formula	space group	case	theory	remark	γ_surf [J/m^2]	lab value
orthorhombic Zn2SiO4 (010)	Pbam	4.7 Å thick layer	MACE-MPA-0 (machine-learned potential)	-	0.89	-
Ga2PAs	C2/m	(100) surface, 13.1 Å film	SCAN	doubtful: it includes the strain energy of another functional's geometry	1.14	-
MoPt2-type VNi2 (010)	-	5.3 Å thick layer	GGA-PBE	-	2.83	-
monoclinic WTiO4 (001)	P2/c	7.3 Å thick layer	GGA-PBE	-	1.05	-
beta-Si3N4 (0001)	-	4.4 Å thick layer	PET-MAD-S 1.6+D3(BJ) (machine-learned potential)	-	3.33	Si3N4 (phase not stated): mean surface energy = 1.8 J/m² (clean powder surface)
tetragonal Nb2Cr2CN (110)	P4mm	6.4 Å thick layer	SevenNet-l3i5 (machine-learned potential)	-	2.00	-
orthorhombic Zr4CN (010)	Cmmm	3.8 Å thick layer	GGA-PBE	doubtful: it includes the strain energy of another functional's geometry	1.89	-
B2 CoAl (110)	Pm-3m	12.0 Å thick layer	DFT-LDA	-	2.52	-
lautite (CuAsS)	Pnma	(010) slab, 7.5 Å thick layer	GGA-PBEsol	-	0.51	-
trigonal ordered CuIn0.5Al0.5O2 (10-10)	P-3m1	10.8 Å thick layer	SevenNet-l3i5 (machine-learned potential)	-	0.39	-
rock salt RbCl (001)	Fm-3m	16.3 Å thick layer	GGA-PBEsol	-	0.12	-
WC-type NbN	P-6m2	(11-20) surface, 7.4 Å film	GGA-PBE	-	2.87	-
tetragonal ordered TiGa0.5Al0.5 (110)	P4/mmm	4.0 Å thick layer	GGA-PBEsol	doubtful: it includes the strain energy of another functional's geometry	1.82	-
Hf2TaC3	I4/mmm	(001) surface, 13.7 Å film	GGA-PBE	-	1.66	-
2H-LiNbS2	P63/mmc	(11-20) surface, 6.7 Å film	CHGNet 0.3.0 (machine-learned potential)	-	0.83	-
rhombohedral ordered AlAs0.2Sb0.8 (11-20)	R3m	8.6 Å thick layer	PET-OMat-S (machine-learned potential)	-	0.53	-
cubic Ru (001)	Fm-3m	7.5 Å thick layer	GGA-PBE	-	2.96	-
fcc Au (111)	-	9.4 Å thick layer	r²SCAN+D3(BJ)	doubtful: it includes the strain energy of another functional's geometry	1.26	Au (Fm-3m): mean surface energy = 1.41 J/m² (near melting point)
Fe5PtNi4	P4/mmm	(110) surface, 3.6 Å film	PET-OMat-S (machine-learned potential)	-	2.31	-
orthorhombic PtPdGeSi (100)	Pmn2_1	5.4 Å thick layer	GGA-PBEsol	doubtful: it includes the strain energy of another functional's geometry	1.55	-
orthorhombic Ga3As2Sb (100)	Imm2	6.2 Å thick layer	PET-MAD-S 1.6 (machine-learned potential)	-	0.65	-
tetragonal Zr3Ga2 (100)	P4/mbm	7.3 Å thick layer	r²SCAN	doubtful: it includes the strain energy of another functional's geometry	2.15	-
hcp Ni (0001)	-	12.1 Å thick layer	r²SCAN	doubtful: it includes the strain energy of another functional's geometry	1.99	Ni (Fm-3m): mean surface energy = 1.82 J/m²
Ga2InN3	P-3m1	(10-10) surface, 5.3 Å film	PET-MAD-S 1.6 (machine-learned potential)	-	2.06	-